Calculated properties

| Formula | Functional | Remark | Result |
|---|---|---|---|
| Mo (110)/MoN-terminated MoN (11−20) interface | r²SCAN+rVV10 | - | reversible work per unit area to separate the interface into two free surfaces 4.55 J/m2; work of adhesion W_ad (at most 2γ_metal) 4.55 J/m2; angle of contact 69.5 deg; interfacial distance 1.78 Å |
| P4_2/mnm ZnF2 (101) with a P6_3/mmc Tc (0001) overlayer | r²SCAN+rVV10 | this method failed a lab check: work of separation | work per unit area to separate the interface into two free surfaces 1.15 J/m2 |
| Re(0001) on Ta-ended Ta2N(10−11) (ε-Fe2N structure) | r²SCAN+rVV10 | - | reversible work per unit area to separate the interface into two free surfaces 5.14 J/m2; work of adhesion W_ad (at most 2γ_metal) 5.14 J/m2; angle of contact 52.9 deg; interfacial distance 1.74 Å |
| P63mc BeO(0001)A on R-3 MnTiO3(0001), fit 2 | r²SCAN+rVV10 | - | work per unit area to separate the interface into two free surfaces 2.87 J/m2; shortest interfacial contact distance 1.77 Å; interfacial dipole 1.06 eV |
| R-3c Al2O3(0001) on Fm-3m CdO(100) | r²SCAN+rVV10 | - | work per unit area to separate the interface into two free surfaces 1.76 J/m2; shortest interfacial contact distance 1.79 Å; interfacial dipole -0.459 eV |
| Pm-3m ScF3 (100) with a P6_3/mmc Mg (0001) overlayer | r²SCAN+rVV10 | this method failed a lab check: work of separation | work per unit area to separate the interface into two free surfaces 0.580 J/m2 |
| P4_12_12 TeO2 (100) with a F-43m AgI (111)A overlayer, lattice match 3 | r²SCAN+rVV10 | - | work per unit area to separate the interface into two free surfaces 0.412 J/m2; shortest interfacial contact distance 2.31 Å; interfacial dipole 1.10 eV |
| Pna2_1 CdP2 (100) with a Fm-3m LiCl (100) overlayer | r²SCAN+rVV10 | - | work per unit area to separate the interface into two free surfaces 0.284 J/m2; shortest interfacial contact distance 2.62 Å; interfacial dipole -0.589 eV |